First-principles data

crystal  space group  case  theory  remark  result
KO₂Sc  P6₃/mmc  -  HSE12  -  computed smallest direct gap 6.578 eV
Ge₂PbSe₃  Cmcm  -  HSE12s  -  computed band gap 0.00 eV
O₄Sn₃  P2₁/c  Ta_Sn (3-fold site), 1 out of 12  HSE06  -  computed gap between filled and empty levels 1.272 eV; net spin moment of the cell 1 μB
Ga₄InNP₃Sb  Cm  -  PET-OMat-S (machine-learned potential)  -  volume 21.1 Å³/atom
InGa3Se4  -  sheet  r2SCAN+rVV10  doubtful  ionization energy 6.18 eV
AgF₅K  C2/m  (100) facet, film 4.2 angstroms in thickness  mBEEF  -  work function 9.11 eV
AgBGeO₄  I4̄  (100) facet, film 4.9 angstroms in thickness  optB86b-vdW  -  electron affinity 3.65 eV
KTaS5  P21/c  neutral K vacancy (9-fold site), 56-atom cell  HSE06  -  computed widest gap near the Fermi level 2.349 eV; computed gap between filled and empty levels 0.000 eV
InGaAl3P5  R3m  (11-20) surface, 3.9 Å film  PBEsol  -  surface energy 0.71 J/m2
CuPt-ordered InP₀.₅As₀.₅  R3m  (112̄0) facet, film 4.2 angstroms in thickness  HSE06@PBE  -  computed band gap 2.29 eV
Bi₂F₁₂Mg  P1̄  2D sheet, number of layers: 2  HSE06+D3  -  mean distance to the nearest neighbour 1.976 Å; height between the outermost atoms 16.12 Å; mean spacing of the layers 8.556 Å
NiGe  P4/nmm  (001) surface, 4.8 Å film  PBEsol+DMFT  -  computed band gap 0.00 eV
Hf₂NbO₈Ti  Pmm2  Ta_Hf (site 2 of 2), 1 out of 4  SCAN+rVV10  doubtful: it includes the strain energy of another functional's geometry  substitution energy 2.92 eV
MgZrNi2Bi2  I-42d  -  r2SCAN0  -  computed band gap 0.99 eV
Ga3AlN2As2  Cm  neutral As-on-Ga antisite (site 2 of 3), 32-atom cell  r2SCAN  doubtful: the result may have an error that comes from the set-up or the analysis  mean outward shift of the defect site's first shell of neighbours 0.390 Å
SnY₂Zn  P2₁/m  (001) facet, film 7.9 angstroms in thickness  LDA  -  work function 2.98 eV
Ag₃Co₅  Imm2  -  SevenNet-0 (machine-learned potential)  -  volume 13.7 Å³/atom
CsHgNaTe₂  C2/m  -  r2SCAN  -  computed widest gap near the Fermi level 2.015 eV; computed gap between filled and empty levels 2.015 eV
Sr4MgZnSb2As2  Cm  -  HSE06  -  density 4.518 g/cm³; mean distance to the nearest neighbour 2.872 Å; lattice constant a 16.89 Å; lattice constant b 4.520 Å; lattice constant c 8.024 Å; β of the conventional cell 91.16 °
CoHf₃Sb₂Zr₃  P6̄2m  Sc_Hf, 11.1% Sc doping  r2SCAN  -  lattice constant a 7.744 Å; lattice constant c 3.620 Å; mean distance from the doped site to its 2 nearest neighbours 2.610 Å; change in volume per atom 0.149 %
ordered Sn₀.₂₅Si₀.₂₅Ge₀.₅  Pmm2  V_Ge (q = 0) (site 3 of 6), 32-atom simulation cell  PBEsol  doubtful  net spin moment of the cell 0.301 μB; largest spin moment on one atom 0.030 μB
AsS₂Y₃  Immm  Bᵢ (q = 0), 30-atom supercell, referenced to the pure elements  LDA  doubtful: it includes the strain energy of another functional's geometry  formation energy 2.58 eV
Ba2PdO2F2  I4/mmm  -  BLYP  -  density of states within about 0.4 eV of the Fermi level 0.465 states/eV per atom
NbRh  Pmma  Ag_Rh (site 1 of 2), 1 out of 12  r2SCAN  -  lattice constant a 13.73 Å; lattice constant b 2.837 Å; lattice constant c 4.851 Å; mean distance from the doped site to its 12 nearest neighbours 2.833 Å; change in volume per atom 0.672 %